* K2HfOsO6 in Fm-3m, no. 225: hybrid DFT (HSE06) calculated band gap 0.17 eV
* 15R-ZnS in R3m, no. 160: r2SCAN+SOC valence spin splitting 0.00 meV, conduction spin splitting 0.00 meV
* KLiSiAs2 in C2/m, no. 12: DFT (r2SCAN) hole mass (along b) 0.27 m_e, hole mass (along a) 1.1 m_e
* Ag7Au4Sb in C2/m, no. 12: DFT (r2SCAN) calculated band gap 0.00 eV